amorphous InGaZnO4 (cooled at 270 K/ps), In atom (bonded to 5 O; 3.29 Å from the defect) at interstitial H (charge -1; as a hydroxyl; nearest metals Zn at 2.4 Å, Zn at 2.5 Å, Ga at 2.5 Å, Zn at 2.9 Å and Zn at 3.1 Å) | LAK on r²SCAN geometries (remark: such values missed their lab check, which had only other elements; a learned potential made the glass; metals trap two of the electrons, and in HSE06 such forms are almost never as stable as charge +1) | quadrupole coupling C_Q of ¹¹⁵In: 222 MHz